Task: estimate the r²SCAN+rVV10 result for TiI4 adsorbed on a full inhibitor layer of butanethiol (bound by BuSH → C4H9S* + ½ H2; 5.6 per nm²), less one molecule per cell, on clean TiN(100) surface (in-plane cell area 1.78 nm²) (remark: not checked against measurements; the reference layer relaxed to a lower form).
Answer: molecular adsorption energy (negative if bound) -0.60 eV